{"compound": "Ag2SiS3(10-1) [P21/c] on top of YI3(0001) [R-3]", "method": "r2SCAN+rVV10 with HSE06 band edges", "valence band offset Ev(Ag2SiS3) − Ev(YI3) [eV]": 0.688, "conduction band offset Ec(Ag2SiS3) − Ec(YI3) [eV]": -0.185}
{"compound": "Sb2Te3(0001) [R-3m] on top of BaF2(111) [Fm-3m]", "method": "r2SCAN+rVV10 with HSE06 band edges", "valence band offset Ev(Sb2Te3) − Ev(BaF2) [eV]": 4.26, "conduction band offset Ec(Sb2Te3) − Ec(BaF2) [eV]": -4.37}
{"compound": "PtS2(0001) [P-3m1] on top of Te(10-10) [P3121]", "method": "r2SCAN+rVV10 with HSE06 band edges", "valence band offset Ev(PtS2) − Ev(Te) [eV]": -0.932, "conduction band offset Ec(PtS2) − Ec(Te) [eV]": -0.144}
{"compound": "Fm-3m Mg2Ge(110) on F-43m InAs(110)", "method": "r2SCAN+rVV10 with HSE06 band edges", "valence band offset Ev(Mg2Ge) − Ev(InAs) [eV]": 0.794, "conduction band offset Ec(Mg2Ge) − Ec(InAs) [eV]": 0.924}
{"compound": "P4/nmm NaMgAs(001) on P4/nmm ThOS(001)", "method": "r2SCAN+rVV10 with HSE06 band edges", "valence band offset Ev(NaMgAs) − Ev(ThOS) [eV]": 1.84, "conduction band offset Ec(NaMgAs) − Ec(ThOS) [eV]": 1.75}
{"compound": "NaMgAs(001) [P4/nmm] on top of WSe2(0001) [P63/mmc]", "method": "r2SCAN+rVV10 with HSE06 band edges", "valence band offset Ev(NaMgAs) − Ev(WSe2) [eV]": 1.01, "conduction band offset Ec(NaMgAs) − Ec(WSe2) [eV]": 1.35}
{"compound": "InSe(0001) [P-6m2] on top of Si(111) [Fd-3m]", "method": "r2SCAN+rVV10 with HSE06 band edges", "valence band offset Ev(InSe) − Ev(Si) [eV]": 0.909, "conduction band offset Ec(InSe) − Ec(Si) [eV]": 0.894}
{"compound": "P42/mnm ZnF2(100) on Pnnm In4Te3(010)", "method": "r2SCAN+rVV10 with HSE06 band edges", "valence band offset Ev(ZnF2) − Ev(In4Te3) [eV]": -4.63, "conduction band offset Ec(ZnF2) − Ec(In4Te3) [eV]": 1.05}